DFT results

crystal; symmetry; case; functional; electron work function [eV]
CoCuSi2; Pmn21; (010) facet, film thickness 15.6 Å; LDA; 4.81
B2 RuAl; Pm-3m; (110) surface, 8.4 Å film; GGA-PBE; 4.81